DFT results

| compound | space group | theory | result |
|---|---|---|---|
| Mg3Zr12Ti | P4/mmm | r²SCAN | Zr 4d electron count per atom (filled states) 3.3; mean energy of the filled zirconium 4d states measured from the Fermi level -1.27 eV; Ti 3d electron count per atom (filled states) 2.7; mean energy of the filled titanium 3d states measured from the Fermi level -1.20 eV |
| Zr4NbPd3 | P4/mmm | r²SCAN | Zr 4d electron count per atom (filled states) 3.0; mean energy of the filled zirconium 4d states measured from the Fermi level -2.07 eV; Nb 4d electron count per atom (filled states) 4.4; mean energy of the filled niobium 4d states measured from the Fermi level -1.29 eV; Pd 4d electron count per atom (filled states) 9.2; mean energy of the filled palladium 4d states measured from the Fermi level -3.88 eV |
| NaBi2RhO6 | R3 | r²SCAN | Bi 6s electron count per atom (filled states) 1.6; normalized first moment of the occupied Bi 6s projected density of states about the VBM -9.20 eV; Bi 6p electron count per atom (filled states) 1.2; normalized first moment of the occupied Bi 6p projected density of states about the VBM -4.86 eV; Rh 4d electron count per atom (filled states) 7.1; normalized first moment of the occupied Rh 4d projected density of states about the VBM -2.90 eV |
| Pd8Au2Ge | C2/m | r²SCAN | Pd 4d electron count per atom (filled states) 9.3; mean energy of the filled palladium 4d states measured from the Fermi level -2.41 eV; Au 5d electron count per atom (filled states) 9.7; mean energy of the filled gold 5d states measured from the Fermi level -3.91 eV; Ge 4s electron count per atom (filled states) 1.4; mean energy of the filled germanium 4s states measured from the Fermi level -9.28 eV |